Simulation summary

- SrCdO2 (R-3m, no. 166): PBEsol+D3(BJ) calculated min. direct gap 2.072 eV
- V3AuCu (I4mm, no. 107): GGA-PBEsol lowest ω_opt(Γ) (< 0 if imaginary) 119.5 cm⁻¹, phonon-induced electrical resistivity parallel to the basal plane at 300 K 38.69 μΩ-cm, 300 K lattice-scattering resistivity along c 59.92 μΩ-cm, electron-phonon coupling parameter 0.557, 300 K electron mean free path 2.755 nm
- MnGa (P213): SOGGA average volume per atom 12.9 Å3/atom
- Lu4Ti2MgZnN2 (I4/mmm, no. 139), on the lattice of Sc4Ti2MgZnN2: HSE density of states within about 0.2 eV of the Fermi energy 0.359 states/eV per atom
- HgZnSe2 (P3m1): PET-OMAD-S (machine-learned potential) (remark: without LO-TO splitting) maximum zone-center phonon frequency (no LO-TO splitting) 220 cm⁻¹
- Sr3CoO6 (C2/m, no. 12): optB86b-vdW density of states within about 0.2 eV of the Fermi energy 0.765 states/eV per atom, degree of spin polarisation around EF -99.44 %, maximum local spin moment 1.435 Bohr magnetons
- HfPdAgZn (F-43m, no. 216): HSE bulk modulus B0 135 GPa
- 4H-SiC, +1.6% uniaxial strain along [11-20]: ωB97X calculated bandgap energy 8.07 eV [measured: unstrained SiC (4H, P63mc): band gap = 3.23 eV (300 K)]
- AsOF (P-1, no. 2), at 4 GPa: rVV10 average volume per atom 13.4 Å3/atom
- NbN (Pm-3m): rMS-RPBEl density of states within about 0.2 eV of the Fermi energy 0.815 states/eV per atom
- NiAs-type NiSb: GGA-PBEsol calculated bandgap energy 0.00 eV
- HfZrCrMo3 (R3m): PET-OMat-S (machine-learned potential) average volume per atom 17.4 Å3/atom